Computed values

With SevenNet-0 (machine-learned potential), we obtain for K₂LaScNb₄O₁₂ in I4/mmm, #139 (remark: doubtful: the cell and its end members may not have kept one structure) a ΔE_mix vs. P4/mmm KLaNb₂O₆ and P4/mmm KScNb₂O₆ of -7.302 meV per atom.